| Formula | Symmetry | Method | Result |
|---|---|---|---|
| MnNi<sub>4</sub> | No. 87 | r2SCAN meta-GGA | real part of the dielectric constant at a wavelength of 633 nm -10; imaginary relative permittivity (2nk) at 633 nm 24 |
| SnSe2 | I-42d | r2SCAN+rVV10 | number of electrons in occupied 5s states per Sn atom 1.3; occupied Sn 5s band center relative to the valence band maximum -7.92 eV; number of electrons in occupied 5p states per Sn atom 2.1; number of electrons in occupied 4p states per Se atom 4.4; occupied Se 4p band center relative to the valence band maximum -2.06 eV |
| C<sub>10</sub>H<sub>7</sub>BrN<sub>2</sub>O<sub>2</sub> | No. 2 | r2SCAN+rVV10 | electron effective mass at 11° from the a axis 2.5 m_0; electron effective mass at 8° from the b axis 6.0 m_0 |
| KRuV<sub>2</sub>O<sub>8</sub> | No. 12 | HSE06 hybrid DFT | calculated bandgap energy 2.17 eV |